First-principles data

Q: What does HSE06 + SOC give for electrons in the conduction band of ZrSeS in P3m1?
A: The maximum PF/τ at 300 K with a Seebeck coefficient of at least 100 μV/K in magnitude is 24 ×10¹⁰ W/(m K² s).

Task: estimate the r2SCAN + SOC result for electrons in the conduction band of indium gallium zinc oxide (ZnInGaO4) in Cmcm.
Answer: peak relaxation-time-normalized power factor at 300 K 1.9 ×10¹⁰ W/(m K² s), peak relaxation-time-normalized power factor at 600 K 5.3 ×10¹⁰ W/(m K² s) and peak relaxation-time-normalized power factor at 900 K 9.6 ×10¹⁰ W/(m K² s)

Task: estimate the HSE06 + SOC result for electrons in CuPN2 in I-42d.
Answer: Seebeck coefficient (1e+18 cm⁻³ doping, 900 K) -516 μV K⁻¹, Seebeck coefficient (1e+19 cm⁻³ doping, 900 K) -320 μV K⁻¹ and Seebeck coefficient (1e+20 cm⁻³ doping, 900 K) -142 μV K⁻¹

Q: What does DFT-r2SCAN give for strontium tungstate (SrWO4) in Cmc21?
A: The mean optical dielectric constant is 4.57.